First-principles data

Crystal	Theory	Minimum interfacial distance [angstrom]	Interface dipole [eV]
MoSi2(001)/Si2CN4(100)	r2SCAN+rVV10	1.74	-0.30
Li(110)/In6S7(001)	r2SCAN+rVV10	2.21	-1.58
TiAlN2(001) [rock salt (100)]/cubic CdSe(110)	r2SCAN+rVV10	2.70	-2.79
TaSi2(0001)/MoSe2(0001)	r2SCAN+rVV10	2.75	-0.09